{"compound": "RbBaCu2F8", "space_group": "I-4", "method": "hybrid DFT (HSE06)", "sizes of the largest moments within atomic spheres (Cu) [μB]": 0.80}
{"compound": "Bi5FeO15Ti3", "space_group": "P2_1, #4", "method": "hybrid DFT (HSE06)", "sizes of the largest moments within atomic spheres (Fe) [μB]": 3.98, "sizes of the largest moments within atomic spheres (O) [μB]": 0.13}
{"compound": "Rb2CuNiO4", "space_group": "Fdd2", "method": "hybrid DFT (HSE06)", "sizes of the largest moments within atomic spheres (Ni) [μB]": 0.84}
{"compound": "Cs2TlFeO4", "space_group": "I-4", "method": "hybrid DFT (HSE06)", "sizes of the largest moments within atomic spheres (Fe) [μB]": 3.78, "sizes of the largest moments within atomic spheres (O) [μB]": 0.13}
{"compound": "Fr2Rb3F6", "space_group": "C2/m", "method": "hybrid DFT (HSE06)", "sizes of the largest moments within atomic spheres (F) [μB]": 0.16}
{"compound": "MnIBr4", "space_group": "C2/c", "method": "hybrid DFT (HSE06)", "sizes of the largest moments within atomic spheres (Mn) [μB]": 4.33, "sizes of the largest moments within atomic spheres (I) [μB]": 0.18}
{"compound": "F6MgTl2V", "space_group": "Fm-3m, #225", "method": "hybrid DFT (HSE06)", "sizes of the largest moments within atomic spheres (V) [μB]": 2.31}
{"compound": "KLi6O6Pt", "space_group": "R-3m, #166", "method": "hybrid DFT (HSE06)", "sizes of the largest moments within atomic spheres (Pt) [μB]": 0.37}
{"compound": "Ag5F12In2", "space_group": "C2/m, #12", "method": "hybrid DFT (HSE06)", "sizes of the largest moments within atomic spheres (Ag) [μB]": 0.52}
{"compound": "Li2Ni5O10", "space_group": "C2/m, #12", "method": "hybrid DFT (HSE06)", "sizes of the largest moments within atomic spheres (Ni) [μB]": 0.87, "sizes of the largest moments within atomic spheres (O) [μB]": 0.10}
{"compound": "Sr3FeRhO7", "space_group": "I4mm", "method": "hybrid DFT (HSE06)", "sizes of the largest moments within atomic spheres (Fe) [μB]": 3.64, "sizes of the largest moments within atomic spheres (Rh) [μB]": 0.71, "sizes of the largest moments within atomic spheres (O) [μB]": 0.22}
{"compound": "C20H32Cl2CuN4O12", "space_group": "P-1, #2", "method": "hybrid DFT (HSE06)", "sizes of the largest moments within atomic spheres (Cu) [μB]": 0.81}